First-principles data

| Formula | Space group | Functional | ρ × λ (worst axis) [×10⁻¹⁶ Ω m²] |
|---|---|---|---|
| Zr6Co2Ru | Immm | r2SCAN | 21.7 |